Simulation summary

Calculations on the (1 0 1) Sc₄Ni₃Zn surface (space group P4/mmm, No. 123) (terminated by a half-occupied layer of NiZn, with 2 Sc beneath) with DFT-r2SCAN yield a WF of 3.27 eV.
Calculations on the (1 0 1) YbPd₂Si₂ surface (space group I4/mmm, No. 139) (Yb-terminated, with Pd beneath) with DFT-r2SCAN yield a WF of 2.49 eV.
Calculations on the (0 1 0) Ca₅Zn₄ surface (space group C2/m, No. 12) (Ca₅Zn₄-terminated, with Ca₅Zn₄ beneath) with DFT-r2SCAN yield a WF of 3.03 eV.
With DFT-r2SCAN, we obtain for the (001) surface of MnFeCo6 (space group Amm2) (ending in FeCo3 over MnCo3) a WF of 4.87 eV.